Q: What does BEEF-vdW give for ScPtSn (space group F-43m)?
A: The near-Fermi-level density of states (DOS, window half-width ≈ 0.2 eV) is 0.948 states/eV per atom and the Fermi velocity averaged over the Fermi surface is 3.325 10⁵ m/s.

Q: What does r2SCAN+D3(BJ) give for intermetallic LaPtInGa2 (space group P4/nmm, #129)?
A: The near-Fermi-level density of states (DOS, window half-width ≈ 0.2 eV) is 0.402 states/eV per atom.

Q: What does PBEsol give for intermetallic Y2IrNi (010) (space group P2_1/m, #11) (slab thickness = 4.1 Å) (remark: doubtful)?
A: The near-Fermi-level density of states (DOS, window half-width ≈ 0.2 eV) is 0.826 states/eV per atom.

Task: estimate the HSE06 result for intermetallic CoNi3 (11-20) (space group P-6m2, #187) (slab thickness = 6.1 Å) (remark: doubtful: the cells may be in different spin or electronic states, so their differences needn't come from the stated change).
Answer: near-Fermi-level density of states (DOS, window half-width ≈ 0.2 eV) 0.146 states/eV per atom, near-EF spin polarization 19.35 % and maximum site-projected spin moment 2.102 μ_B

Task: estimate the PBEsol result for intermetallic Tb2Ni2Sn (100) (space group P4/mbm, #127) (slab thickness = 3.6 Å).
Answer: near-Fermi-level density of states (DOS, window half-width ≈ 0.2 eV) 3.406 states/eV per atom, near-EF spin polarization -78.66 % and maximum site-projected spin moment 5.722 μ_B

Task: estimate the r²SCAN result for a sheet of TaPtSe5 (space group Cmcm) (1 layer) (remark: doubtful).
Answer: near-Fermi-level density of states (DOS, window half-width ≈ 0.2 eV) 0.224 states/eV per atom

Task: estimate the r2SCAN+rVV10 result for intermetallic Nb5Cr4Fe (101) (space group P4/mmm, #123) (slab thickness = 9.0 Å).
Answer: near-Fermi-level density of states (DOS, window half-width ≈ 0.2 eV) 0.858 states/eV per atom, near-EF spin polarization -20.02 % and maximum site-projected spin moment 3.580 μ_B

Q: What does TASK give for intermetallic Ti4WCo3 (space group P4/mmm, #123)?
A: The near-Fermi-level density of states (DOS, window half-width ≈ 0.2 eV) is 0.835 states/eV per atom.

Task: estimate the r²SCAN result for the (10-10) surface plane of CaScSe2 (calcium scandium selenide) (space group R-3m, #166) (slab thickness = 3.4 Å).
Answer: near-Fermi-level density of states (DOS, window half-width ≈ 0.2 eV) 0.764 states/eV per atom

Q: What does r2SCAN+rVV10+SOC give for Nb3SiN (110) (space group Cmcm, #63) (slab thickness = 9.4 Å)?
A: The near-Fermi-level density of states (DOS, window half-width ≈ 0.2 eV) is 0.555 states/eV per atom.

Task: estimate the PBEsol+SOC result for Co (111) (space group Fm-3m, #225) (slab thickness = 6.0 Å).
Answer: near-Fermi-level density of states (DOS, window half-width ≈ 0.2 eV) 1.301 states/eV per atom, maximum site-projected spin moment 1.734 μ_B and maximum absolute site-resolved orbital moment m_orb 0.080 μ_B

Q: What does HSE06 give for NaCl-type GdP (001) (slab thickness = 11.3 Å)?
A: The near-Fermi-level density of states (DOS, window half-width ≈ 0.2 eV) is 0.032 states/eV per atom and the maximum site-projected spin moment is 6.890 μ_B.

Q: What does vdW-DF-cx give for intermetallic Pt5Zn (101) (space group P4/mmm, #123) (slab thickness = 10.7 Å) (remark: doubtful)?
A: The near-Fermi-level density of states (DOS, window half-width ≈ 0.2 eV) is 1.217 states/eV per atom.

Q: What does optB88-vdW give for intermetallic Fe2IrRh6 (100) (space group C2/m, #12) (slab thickness = 12.4 Å)?
A: The near-Fermi-level density of states (DOS, window half-width ≈ 0.2 eV) is 1.376 states/eV per atom, the near-EF spin polarization is 12.40 % and the maximum site-projected spin moment is 2.971 μ_B.

Q: What does HSE06 give for Ni2ZrGe2 (space group P4/nmm)?
A: The near-Fermi-level density of states (DOS, window half-width ≈ 0.2 eV) is 0.313 states/eV per atom.

Task: estimate the HSE06 result for intermetallic SrPtZn (11-20) (space group P-6m2, #187) (slab thickness = 4.3 Å) (remark: doubtful).
Answer: near-Fermi-level density of states (DOS, window half-width ≈ 0.2 eV) 0.326 states/eV per atom